[CCSD(T)//ωB97X-D3(BJ)] homogeneous gas-phase protolytic reaction between Si(CH3)4 and CH3SH producing Si(CH3)3(SCH3) and CH4 (remark: the same calculation in ωB97M-V missed its lab check on activation energies): ΔH‡(298 K) relative to separated reactants on the singlet surface = 228.5 kJ/mol
[PBE0-D3(BJ)//ωB97X-D3(BJ) (ωB97X-V for some structures)] the gas-phase reaction MoO2Br2 + Si(OH)3(Si(OH)3) → MoO2(Si(OH)3)Br + SiBr(OH)3, second reactant: a molecular model of an oxygen vacancy, which is an Si-Si bond; surface modeled: silica (remark: not checked against measurements; another of the model's groups binds in the highest saddle, which may lie too low; a far lower saddle may exist): ΔH‡(298 K) relative to separated reactants on the singlet surface = 81.2 kJ/mol